First-principles data

Ga2CuY (Cmcm); DFT-r2SCAN; interband imaginary permittivity ε″ at 0.5 eV: 19; interband imaginary permittivity ε″ at 0.75 eV: 20; interband imaginary permittivity ε″ at 1 eV: 36; interband imaginary permittivity ε″ at 1.25 eV: 28; interband imaginary permittivity ε″ at 1.5 eV: 24; interband imaginary permittivity ε″ at 2 eV: 25
CuPd6Sc (Fm-3m); DFT-r2SCAN; interband imaginary permittivity ε″ at 3 eV: 10; interband imaginary permittivity ε″ at 5 eV: 7.2
ScCdSn (Cmmm); DFT-r2SCAN; interband imaginary permittivity ε″ at 3 eV: 15; interband imaginary permittivity ε″ at 5 eV: 8.8
Ag6YO8Cl (Fm-3m); DFT-r2SCAN; interband imaginary permittivity ε″ at 0.5 eV: 7.6; interband imaginary permittivity ε″ at 0.75 eV: 5.9; interband imaginary permittivity ε″ at 1 eV: 4.2; interband imaginary permittivity ε″ at 1.25 eV: 2.5; interband imaginary permittivity ε″ at 1.5 eV: 3.0; interband imaginary permittivity ε″ at 2 eV: 4.3